Simulation summary

Be3Al4O9 (P-1); r2SCAN; theoretical density 3.54 g/cm^3; energy relative to competing phases 149 meV atom⁻¹; cohesive energy 6.26 eV per atom
Al2MgGeO6 (R3); r2SCAN; bulk elastic modulus 228 GPa
TcWK4Sb2F24 (Pmmm); r2SCAN; formation energy from the elements -2.81 eV per atom
WSr24Si7O8 (Pm); r2SCAN+rVV10; theoretical density 4.22 g/cm^3; energy relative to competing phases 114 meV atom⁻¹; cohesive energy 4.16 eV per atom
AuTi2C (P6_3/mmc); r2SCAN; mean atomic volume 13.8 A^3/atom
Ti9Al2Ni4O25 (P2_1/m); r2SCAN+U; formation energy from the elements -2.87 eV per atom
BiSn2Pt3Hf2Lu (C222_1); HSE06 with spin-orbit coupling; calculated electronic band gap 0.88 eV
CdAgSr2BaS3F3(106) surface (P-4m2); r2SCAN (remark: may be polar); surface energy 0.59 J m-2